{"formula": "orthorhombic NiSn2Sr", "sg": "No. 63", "xc": "DFT (r2SCAN)", "unscreened plasma energy of free electrons [eV]": 4.38, "least unscreened plasma energy over polarisations [eV]": 3.84, "lowest plasmon [eV]": 12.47, "sunlight absorbed by an opaque piece [%]": 47, "daylight through a 10 nm film [%]": 37, "width of hyperbolic range [eV]": 0.00}
{"formula": "monoclinic Na3Te6TiY2", "sg": "No. 12", "xc": "r2SCAN+rVV10", "net moment [μB/atom]": 0.00}
{"formula": "TaNb6Pd", "sg": "I4/mmm", "xc": "DFT (r2SCAN)", "absorption of a small sphere in water (400 to 700 nm) [μm²/μm³]": 13, "absorption of a small sphere in water (700 to 1350 nm) [μm²/μm³]": 2.6}
{"formula": "Mn3SiO4F2", "sg": "Pnma", "xc": "r2SCAN+U shifted to the HSE06 gap", "refractive index at long wavelengths": 1.69, "electronic permittivity": 2.84, "refractive index at 589 nm": 1.71, "birefringence at long wavelengths": 0.008, "birefringence at 589 nm": 0.009, "Abbe number": 51}
{"formula": "CdZnSn2Sb4", "sg": "I-4", "xc": "r2SCAN+rVV10", "hydrostatic bulk modulus [GPa]": 47.2}
{"formula": "MgPdSn2", "sg": "P21/m", "xc": "DFT (r2SCAN)", "mean Bader basin volume (Mg) [Å³]": 7.9, "mean Bader basin volume (Pd) [Å³]": 25.5, "mean Bader basin volume (Sn) [Å³]": 26.4}
{"formula": "cubic Cs2F6MgV", "sg": "No. 225", "xc": "r2SCAN+U shifted to the HSE06 gap", "onset of direct absorption at 10 per μm [eV]": 9.51, "direct absorption at 589 nm [per μm]": 0.00, "efficiency of an ideal solar cell 0.5 μm thick by direct absorption [%]": 0.0}
{"formula": "tetragonal Ga10PdSr2", "sg": "No. 139", "xc": "DFT (r2SCAN)", "wavelength (dip in reflectance) [nm]": 740, "reflectance (dip in reflectance) [%]": 54}
{"formula": "monoclinic LaMnO3", "sg": "No. 15", "xc": "r2SCAN+U", "mean Bader charge (La) [e]": 2.15, "mean Bader charge (Mn) [e]": 1.79, "mean Bader charge (O) [e]": -1.31}
{"formula": "NaLiSi2O5·2H2O", "sg": "C2/c", "xc": "DFT (r2SCAN)", "mean electron mass [m_e]": 0.53}
{"formula": "orthorhombic C14H18N3OP", "sg": "No. 36", "xc": "r2SCAN+rVV10", "field gradient Vzz (P) [×10²¹ V/m²]": -3.49, "field gradient's asymmetry (P)": 0.31, "field gradient Vzz (O) [×10²¹ V/m²]": 7.95, "field gradient's asymmetry (O)": 0.18, "quadrupole coupling size (O) [MHz]": 4.92, "highest NQR line (O) [MHz]": 1.47}
{"formula": "Li2ZrF6", "sg": "C2/c", "xc": "DFT (r2SCAN)", "elastic constant (C46) [GPa]": 7.1}